O adatom on Mo(110) precovered with 6.2 Br atoms per nm², slab cell with a surface area of 1.12 nm² by rev-vdW-DF2 -> Bader charge on the adsorbate (net) -1.07 e, adsorption-induced work function change 0.09 eV, harmonic ν_max of the adsorbate 492 cm^-1
gas-phase addition reaction of MoO2Cl2 with HCHO giving Mo(HCOO)(OH)Cl2 by r2SCAN-D4//ωB97X-D3(BJ) (remark: not checked against measurements) -> ΔHTS (T = 298 K, triplet, step 1/2, rel. to separated reactants) 236.6 kJ/mol